DFT-LDA predicts that hexagonal boron nitride (P-6m2) (under biaxial strain of +3% in the (0001) plane) (remark: doubtful: the k-points may have missed a band edge, or a crossing of bands) has a CBM effective mass of 0.77 mₑ.